According to optB88-vdW, the (110) surface of intermetallic FeIr2Rh (Pmm2) (8.7-Å-thick slab) (remark: not the ground state) has a D(E) averaged from about 0.2 eV below to about 0.2 eV above EF of 1.318 states/eV per atom, a degree of spin polarisation around EF of -8.19 % and a maximum local spin moment of 2.829 μB.